First-principles data

Crystal, System, Functional, Result
second intermediate along the reaction coordinate for In–O cleavage by HF2⁻ in water (In2O3 modeled as an In(OH)F(H2O)-OIn(OH)2(H2O) cluster), "3 further explicit waters, etchant at 1 mol/L, a path on which the metal first binds the new group; at this point: with the bond whole and a new group other than water on the metal", ωB97M-V/SMD//B3LYP-D4, Wiberg bond index of the In–O bond to the leaving group 0.37; intrinsic atomic orbital (IAO) charge on the In center 1.62 e; IAO charge q(O) of the leaving atom -0.91 e
first transition state in the aqueous cleavage of the In-O bond of In(OH)2(H2O)-OIn(OH)2(H2O) (a cluster model of In2O3) by oxalic acid, "3 further explicit waters, etchant at 1 mol/L, a path on which the metal first binds the new group; at this point: In-O forms", ωB97M-V/SMD//B3LYP-D4, Wiberg bond index of the forming In–O bond 0.15